Calculated properties

- monoclinic zirconium oxide, Zn-for-Zr substitution, charge -1, spin 1/2, about C1 symmetry, nucleus: Zr with 7 O at 2.02 to 2.33 Å, 4.67 Å from the atom with the most spin: r²SCAN on HSE06 geometries (remark: this charge is never the stable one; the isotropic part lacks core polarization; in a test radical the isotropic part was over 25% off the all-electron value) ⁹¹Zr anisotropic hyperfine coupling constant b (A∥ = a + 2b) -1.43 MHz